Simulation summary

## Pt₄Pb intermetallic in I4/m, No. 87
DFT-HSE06 results
formation enthalpy: -0.09 eV atom⁻¹

## AgSn2 in Fm-3m
DFT-r2SCAN results
frequency of the lowest Γ-point optical mode (negative values denote imaginary frequencies): 85.66 1/cm